DFT results

compound & symmetry & theory & states at the Fermi level per eV per atom of its element (Ba 5d) & states at the Fermi level per eV per atom of its element (Co 3d) & states at the Fermi level per eV per atom of its element (N 2p) \\
\hline
BaCoN$_{3}$ & Cmcm & DFT (r2SCAN) & 0.055 & 0.35 & 0.16 \\